Calculated properties

crystal & space group & case & method & remark & ionization energy [eV] & measured \\
\hline
rhombohedral Sn$_2$Ge$_3$Se$_2$Te$_3$ & No. 160 & (11$\bar{2}$0) slab, 4.2 Å thick & SCAN & - & 4.97 & - \\
cubic SrSnF$_6$ & No. 225 & (001) slab, 4.4 Å thick & LDA & - & 8.94 & - \\
rhombohedral FrOsF$_6$ & No. 148 & (11$\bar{2}$0) slab, 12.1 Å thick & r²SCAN & - & 7.25 & - \\
monoclinic Ga$_3$Al$_3$Sb$_2$PAs$_3$ & No. 8 & (010) slab, 6.1 Å thick & HLE16 & - & 6.41 & - \\
MgCuAs & - & (11$\bar{2}$0) surface slab, roughly 8 angstroms thick, using the ordered phase's crystallographic axes & HSE06 & doubtful: this k-mesh is coarse for a metal & 4.62 & - \\
In2GaPSb2 & I-4m2 & (100) surface, 4.4 Å film & HISS & - & 5.27 & - \\
rhombohedral Li$_4$BaAs$_2$ & No. 166 & (11$\bar{2}$0) slab, 11.1 Å thick & mBEEF & - & 3.86 & - \\
monoclinic Ga$_4$Se$_3$S & No. 12 & 2D slab, N = 3 layers & HSE06+D3(BJ) & doubtful & 5.87 & - \\
tetragonal Cs$_2$TeCl$_4$Br$_2$ & No. 139 & (100) slab, 15.1 Å thick & r²SCAN+D4 & - & 6.48 & - \\
MgSnZn2O4 & Cm & (010) surface, 5.0 Å film & HSE12 & - & 5.33 & - \\
SrO2 & Cmcm & (100) surface, 5.2 Å film & GGA-PBEsol & - & 3.97 & - \\
orthorhombic NiMoO$_4$ & No. 63 & (110) slab, 4.7 Å thick & HSE06 & - & 8.48 & - \\
monoclinic RhNbO$_4$ & No. 13 & (010) slab, 11.4 Å thick & r²SCAN+D3(BJ) & - & 6.77 & - \\
orthorhombic Na$_2$AuCoO$_4$ & No. 38 & (010) slab, 7.2 Å thick & HISS & not the ground state & 6.29 & - \\
monoclinic BiSb$_3$Te$_6$ & No. 6 & 2D slab, N = 2 layers & PBE0@PBE & - & 5.26 & - \\
Ca3InN3 & Cmcm & (001) surface, 5.0 Å film & HISS & - & 4.24 & - \\
SrAg2Te2 & C2/c & (001) surface, 6.8 Å film & HSE06 & - & 5.03 & - \\
WMo$_4$S$_4$Se$_6$ & - & point defect Te$_{\mathrm{Se}}$ (site 1 of 6) in a sheet, on 1 of 12 sublattice sites & LDA & doubtful & 6.02 & - \\
rhombohedral AcOH & No. 166 & (10$\bar{1}$0) slab, 3.6 Å thick & BEEF-vdW & - & 5.07 & - \\
Cd4ZnSSe4 & R3m & (11-20) surface, 4.2 Å film & LDA & - & 5.97 & - \\
SnO2 & Pnma & (001) surface, 16.9 Å film & PBEsol+D3 & - & 8.08 & SnO2 (P42/mnm): ionisation energy 7.9 eV \\
monoclinic Ca$_4$PBr$_5$ & No. 12 & (010) slab, 8.3 Å thick & MGGAC & - & 4.53 & - \\
rhombohedral Mg$_3$V$_2$O$_8$ & No. 166 & (0001) slab, 4.6 Å thick & GGA-PBEsol & - & 4.10 & - \\
tetragonal Rb$_5$Cl$_4$I & No. 139 & (110) slab, 10.1 Å thick & HSE06 & - & 6.19 & - \\